Q: What does rev-vdW-DF2 give for subsurface Cl interstitial at the Al-terminated Al$_{3}$Ti(110) surface (1.4 Cl atoms/nm², most stable site 2.15 to 5 Å deep) (remark: metastable, as a structure with a displaced host atom lies over 1 eV lower)?
A: The lowest of the three vibrational frequencies of Cl (host atoms fixed) is 209 cm-1, the vibrational wavenumber of Cl in the frozen host (intermediate mode of three) is 351 cm-1 and the vibrational wavenumber of Cl in the frozen host (highest of its three modes) is 381 cm-1.

Q: What does rev-vdW-DF2 give for the saddle-point configuration for an inward Cl hop at the (Ni,Si)-terminated NiSi(111) surface (axes b < a < c, 1.3 Cl atoms/nm², between its most stable site on the surface and that 2.15 to 4.3 Å deep) (remark: a whole plane shifted sideways, so it may depend on the slab's size; rough, as the saddle is mainly a motion of other atoms; the saddle leads to a state with a displaced host atom)?
A: The Cl local-mode frequency, lower of two normal to the migration path, host frozen is 223 cm-1 and the wavenumber ν̃ of the higher of two localised Cl modes across the path in a static lattice is 327 cm-1.